We ran WC on a (100) film of InBi (about 12 Å thick, with As for the outermost Bi) (remark: doubtful) and found that its electronic DOS in a window of about ±0.2 eV centered on the Fermi energy is 0.299 states/eV per atom. When the (110) surface of Ta (space group Im-3m) (4.6 Å film) is calculated with DFT-PBEsol, the electronic DOS in a window of about ±0.2 eV centered on the Fermi energy is 1.482 states/eV per atom. When a (100) slab of ZrTiN₂ (space group Pmmn, #59) (slab thickness = 7.7 Å) is calculated with DFT-PBE, the electronic DOS in a window of about ±0.2 eV centered on the Fermi energy is 0.420 states/eV per atom. When a (112̄0) slab of hexagonal MoP (slab thickness = 9.7 Å) is calculated with DFT-PBEsol, the electronic DOS in a window of about ±0.2 eV centered on the Fermi energy is 0.901 states/eV per atom. We ran PBEsol+D3(BJ) on InBPAs (space group P3m1, #156) and found that its electronic DOS in a window of about ±0.2 eV centered on the Fermi energy is 0.083 states/eV per atom. We ran BLYP on the (010) surface of HfTiSi4 (space group Amm2) (5.4 Å film) and found that its electronic DOS in a window of about ±0.2 eV centered on the Fermi energy is 0.761 states/eV per atom. When a (001) slab of alpha-WSi₂ (slab thickness = 11.7 Å) is calculated with PW91, the electronic DOS in a window of about ±0.2 eV centered on the Fermi energy is 0.488 states/eV per atom. When Hf₄N₃ (space group I4/mmm, #139) is calculated with r2SCAN+D3(BJ), the electronic DOS in a window of about ±0.2 eV centered on the Fermi energy is 0.417 states/eV per atom. When a nanosheet of WMoTe₄ (space group Pmn2₁, #31) (1 monolayer) is calculated with DFT (LDA), the electronic DOS in a window of about ±0.2 eV centered on the Fermi energy is 0.202 states/eV per atom. We ran DFT-PBEsol on a (001) slab of orthorhombic IrSi (slab thickness = 12.5 Å) and found that its electronic DOS in a window of about ±0.2 eV centered on the Fermi energy is 0.472 states/eV per atom. We ran r2SCAN+rVV10 on a (001) slab of fcc Cu (slab thickness = 14.3 Å) and found that its electronic DOS in a window of about ±0.2 eV centered on the Fermi energy is 0.271 states/eV per atom. When a nanosheet of CuSnO₂ (space group P4mm, #99) (1 monolayer) is calculated with PBEsol+D3, the electronic DOS in a window of about ±0.2 eV centered on the Fermi energy is 0.259 states/eV per atom. When a (110) slab of TiTaRu₂ (space group Fm3̄m, #225) (slab thickness = 4.4 Å) is calculated with DFT-PBEsol (remark: doubtful), the electronic DOS in a window of about ±0.2 eV centered on the Fermi energy is 0.808 states/eV per atom. When Pb₂CGe (space group R3m, #160) is calculated with DFT (LDA), the electronic DOS in a window of about ±0.2 eV centered on the Fermi energy is 0.386 states/eV per atom and the average vF is 9.026 10⁵ m/s. We ran DFT-PBE on the (010) surface of HfTa2NbO8 (space group Imm2) (7.0 Å film) and found that its electronic DOS in a window of about ±0.2 eV centered on the Fermi energy is 0.336 states/eV per atom. When a (100) slab of MnP (space group Pnma, #62) (slab thickness = 5.2 Å) is calculated with DFT-PBEsol, the electronic DOS in a window of about ±0.2 eV centered on the Fermi energy is 0.711 states/eV per atom, the spin polarization near the Fermi level is -16.43 % and the largest local magnetic moment (spin contribution) is 2.171 μB.